{"compound": "orthorhombic CaMg2Sb2", "space_group": "Fdd2", "method": "r2SCAN+rVV10", "calculated VBM–CBM gap [eV]": 0.8}
{"compound": "tetragonal ordered Mg0.5Zn0.5Se", "space_group": "P-4m2", "method": "r2SCAN+rVV10", "calculated VBM–CBM gap [eV]": 2.4}
{"compound": "BaCaZn2O4", "space_group": "P21/c", "method": "hybrid DFT (HSE06)", "calculated VBM–CBM gap [eV]": 3.8}
{"compound": "rhombohedral CaHgSe2", "space_group": "R-3m", "method": "hybrid DFT (HSE06)", "calculated VBM–CBM gap [eV]": 1.3}
{"compound": "orthorhombic CaCu2O3", "space_group": "Cmmm", "method": "r2SCAN+U", "calculated VBM–CBM gap [eV]": 1.6}
{"compound": "tetragonal Ti2InN", "space_group": "P4/nmm", "method": "DFT (r2SCAN)", "calculated VBM–CBM gap [eV]": 0.0, "experiment": "Ti2InN (Cr2AlC type, P63/mmc): band gap 0 eV (a metal, no gap)"}
{"compound": "orthorhombic BaHgGeTe4", "space_group": "Ama2", "method": "hybrid DFT (HSE06)", "calculated VBM–CBM gap [eV]": 1.1}
{"compound": "orthorhombic boron fluoride oxide (BOF)", "space_group": "Pbca", "method": "hybrid DFT (HSE06)", "calculated VBM–CBM gap [eV]": 11.2}
{"compound": "beta-NaFeO2-type zinc germanium dinitride", "method": "hybrid DFT (HSE06)", "calculated VBM–CBM gap [eV]": 3.2, "experiment": "band gap 3.3 eV (orthorhombic, direct)"}
{"compound": "cubic MgGa5O8", "space_group": "P4_332", "method": "DFT (r2SCAN)", "calculated VBM–CBM gap [eV]": 0.0}
{"compound": "trigonal SrFe4O7", "space_group": "P-31c", "method": "DFT (r2SCAN)", "calculated VBM–CBM gap [eV]": 1.4}
{"compound": "orthorhombic ReMnB4", "space_group": "Pmmn", "method": "DFT (r2SCAN)", "calculated VBM–CBM gap [eV]": 0.0}
{"compound": "orthorhombic TaNb5InSb", "space_group": "Pmm2", "method": "DFT (r2SCAN)", "calculated VBM–CBM gap [eV]": 0.0}
{"compound": "orthorhombic YSiF", "space_group": "Cmcm", "method": "DFT (r2SCAN)", "calculated VBM–CBM gap [eV]": 0.0}
{"compound": "rhombohedral ordered OsGe0.75Si0.25", "space_group": "R3", "method": "DFT (r2SCAN)", "calculated VBM–CBM gap [eV]": 0.5}
{"compound": "rhombohedral AgIrS2", "space_group": "R-3m", "method": "evGW0", "calculated VBM–CBM gap [eV]": 1.6}